DFT results

Crystal	Symmetry	Functional	Theoretical band gap [eV]
Rb2LiInH6	Fm-3m	hybrid DFT (HSE06)	2.04
CuCrZrS4	P2/m	hybrid DFT (HSE06)	0.89
Sr3Ti5O12	C2/c	hybrid DFT (HSE06)	2.37
KO4PaV	Imma, #74	hybrid DFT (HSE06)	2.67